{"formula": "Th5CSb3", "sg": "P63/mcm", "xc": "DFT-r2SCAN", "compression modulus [GPa]": 94}
{"formula": "Sr2AuN", "sg": "Cmcm", "xc": "G₀W₀@r²SCAN", "τe at 2 eV (G₀W₀) [fs]": 7.8, "mean free path for inelastic scattering of 2 eV electrons at the G0W0 level [nm]": 2.5, "mean free path for inelastic scattering of 5 eV electrons at the G0W0 level [nm]": 0.9, "G0W0 hole lifetime at 2 eV [fs]": 1.5, "hole IMFP at 2 eV (G0W0) [nm]": 0.45}
{"formula": "BeGa2Te4", "sg": "I-4", "xc": "r²SCANh", "static εr": 11}
{"formula": "MoPt2-type VPt2", "sg": "Immm", "xc": "DFT-r2SCAN", "RMS Fermi velocity vF,rms [10⁵ m/s]": 4.40, "plasma frequency along the a axis [eV]": 5.49, "unscreened plasma frequency along b [eV]": 3.82, "plasma frequency along the c axis [eV]": 3.11}
{"formula": "LaAgOS", "sg": "P4/nmm", "case": "temperature: 900, bands: hse06, carriers: holes, doping: 19", "xc": "r²SCAN's bands fitted to HSE06's (without spin-orbit coupling)", "HSE06 energy gap Eg of the underlying band structure [eV]": 2.38}
{"formula": "In2S3", "sg": "I41md", "xc": "DD-RSH-CAM with spin-orbit coupling", "calculated band gap [eV]": 3.7, "expt.": "In2S3 (I41/amd): band gap 2.1 eV"}
{"formula": "β-B2O3", "xc": "DFT-HSE06", "calculated smallest direct gap [eV]": 10.89}
{"formula": "Hg4TeSe2S", "sg": "I-42m", "xc": "Boltzmann equation in r²SCAN", "average phonon linewidth-to-frequency ratio at room temperature from the Boltzmann transport equation with r2SCAN [%]": 10.38}
{"formula": "Bi3SbO7", "sg": "P-1", "xc": "DD-RSH-CAM with spin-orbit coupling", "calculated DD-RSH-CAM minimum direct gap minus fundamental gap [eV]": 0.07}
{"formula": "hexagonal BaTiO3", "sg": "P63/mmc", "xc": "TASK", "calculated offset of the lowest direct gap above the band gap from the TASK meta-GGA [eV]": 0.00}
{"formula": "Ag2CdSiTeSe3", "sg": "Cm", "xc": "r²SCANh", "calculated smallest direct gap [eV]": 1.30, "calculated band gap with SOC [eV]": 1.21, "density [g/cm3]": 5.54, "energy above the convex hull of competing phases [meV/atom]": 45}
{"formula": "Tb3Co2Ge3", "sg": "Cmcm", "xc": "DFT-r2SCAN", "ΔHf [eV per atom]": -0.7}
{"formula": "BaZnOSe", "sg": "P63mc", "xc": "DFT-r2SCAN", "G [GPa]": 25, "E [GPa]": 66}
{"formula": "CaDy4Zn5", "sg": "P4/mmm", "xc": "linear response in PBEsol", "electron-phonon coupling constant": 0.68}
{"formula": "MgZnO2", "sg": "Pmc21", "xc": "a photodiode's simulation (drift-diffusion, with HSE06's gap and AMSET on r²SCAN's bands)", "bandwidth (BW) as a photodiode [GHz]": 8.80, "product of 3 dB bandwidth and QE [GHz]": 8.80, "J_sat [A/cm²]": 380.9, "quantum efficiency η at λ = 193 nm [%]": 100}
{"formula": "Ag2CrO2", "sg": "P-3m1", "xc": "r²SCAN+DMFT at 600 K with no U on the anions, paramagnetic, from the conductivity under 0.5 eV", "plasma energy from the DMFT conductivity integrated up to 0.5 eV [eV]": 3.77}
{"formula": "BiCuPtS3", "sg": "P212121", "xc": "DFT-r2SCAN", "ΔHf [eV per atom]": -0.5}
{"formula": "TaMn2", "sg": "P63/mmc", "xc": "DFT-r2SCAN", "net spin moment [μ_B/atom]": 0.0}
{"formula": "Sb4Se2S", "sg": "R-3m", "xc": "Meep, on r²SCAN+D4", "WGP ER (λ = 193 nm) [dB]": 8.1, "pass-axis transmittance of the wire grid at 193 nm [%]": 23}
{"formula": "CdGa4O7(1 1 0) surface", "sg": "C2/c", "xc": "DFT-r2SCAN", "γ_surf [J/m2]": 1.2}
{"formula": "Cu2CdSnTe2Se2", "sg": "C2", "xc": "r²SCAN+rVV10", "density [g/cm3]": 5.96, "energy above the convex hull of competing phases [meV/atom]": 24, "cohesive energy (E_coh) [eV per atom]": 3.26}
{"formula": "MnOs", "sg": "Pm-3m", "xc": "DFT-r2SCAN", "density [g/cm3]": 15.13, "energy above the convex hull of competing phases [meV/atom]": 56, "cohesive energy (E_coh) [eV per atom]": 5.73, "DOS(EF) [per eV per atom]": 0.43}
{"formula": "SmTi4N6(1 0 -1) surface", "sg": "C2/m", "xc": "DFT-r2SCAN", "γ_surf [J/m2]": 0.4}
{"formula": "Er3Ni2Ga4", "sg": "P-6", "xc": "DFT-r2SCAN", "clean-limit λL (r2SCAN, SOC-corrected where applicable) [nm]": 63, "r2SCAN superconducting coherence length in the clean limit, including any spin-orbit correction [nm]": 2192, "λ⟨ω²⟩ (r2SCAN, with any SOC correction) [meV²]": 85, "Allen–Dynes logarithmic average frequency [meV]": 11.4}
{"formula": "Ru2SeS3", "sg": "P21", "xc": "r²SCAN's bands fitted to HSE06's (with spin-orbit coupling)", "band gap used in the calculation (HSE06 with spin-orbit coupling) [eV]": 1.43}
{"formula": "Nb3B2(3 0 1) surface", "sg": "P4/mbm", "xc": "DFT-r2SCAN", "work function φ [eV]": 4.0, "expt.": "Nb3B2 (P4/mbm): work function 3.3 eV (thermionic emission)"}
{"formula": "high-temperature V3O5", "sg": "C2/c", "xc": "DFT-r2SCAN", "ΔR between polarizations at 633 nm [points]": 18, "mean interband contribution to Im ε between 800 and 2500 nm": 15.4, "spectrally averaged (700–1350 nm) volume-normalised absorption of a small nanosphere in water [μm² per μm³]": 17.4, "spectrally averaged (400–700 nm) volume-normalised absorption of a small nanosphere in water [μm² per μm³]": 12.0}
{"formula": "HfNbC2", "sg": "I41/amd", "case": "(001) surface", "xc": "DFT-r2SCAN", "γ_surf [J/m2]": 1.7}
{"formula": "Rh2MoO6", "sg": "P42/mnm", "xc": "DFT-r2SCAN", "bandwidth of hyperbolic dispersion [eV]": 0.00, "CIELAB chroma C*ab": 14, "L* colour parameter": 70, "CIELAB a*": 5, "b* value": 13, "solar absorptance of a flat surface [%]": 60}
{"formula": "Ba2CaCoCr2F14", "sg": "C2/c", "xc": "r²SCAN+U", "remark": "the magnetic order is undecided", "maximum magnetic moment on an individual atom [μ_B]": 2.62, "magnetisation μ0M [T]": 0.13, "ferromagnetic stabilization energy relative to the lowest competing magnetic order [meV per magnetic atom]": -4}
{"formula": "CdZn2Te3", "sg": "Cc", "xc": "r²SCAN+rVV10", "density [g/cm3]": 5.74, "energy above the convex hull of competing phases [meV/atom]": 5, "cohesive energy (E_coh) [eV per atom]": 2.54}
{"formula": "Li4Fe2Si3O10", "sg": "C2/c", "xc": "r²SCAN+U", "net spin moment [μ_B/atom]": 0.0}